First-principles data

hexagonal RhZr6As2 (#189)
functional: DFT (r2SCAN)
interband ε2 at 0.5 eV: 49
interband ε2 at 0.75 eV: 42
interband ε2 at 1 eV: 34
interband ε2 at 1.25 eV: 34
interband ε2 at 1.5 eV: 36
interband ε2 at 2 eV: 20

orthorhombic Ru6VSc5 (#65)
functional: DFT (r2SCAN)
interband ε2 at 0.5 eV: 42
interband ε2 at 0.75 eV: 20
interband ε2 at 1 eV: 8.9
interband ε2 at 1.25 eV: 7.2
interband ε2 at 1.5 eV: 18
interband ε2 at 2 eV: 23

orthorhombic AlTi4Hf (#65)
functional: DFT (r2SCAN)
interband ε2 at 0.5 eV: 72
interband ε2 at 0.75 eV: 53
interband ε2 at 1 eV: 55
interband ε2 at 1.25 eV: 40
interband ε2 at 1.5 eV: 31
interband ε2 at 2 eV: 21

orthorhombic Ru2WV3 (#65)
functional: DFT (r2SCAN)
interband ε2 at 3 eV: 29
interband ε2 at 5 eV: 14